Calculations on LiLu₂AgO₄ (#164) with r2SCAN+rVV10 yield a ΔH_f of -2.8 eV/atom. With r²SCAN, we obtain for Li₄Ba₆Sr₆Ag₂Sc₆Hf₃O₂₄Te₆ (#22) a volume of 17 Å³ per atom.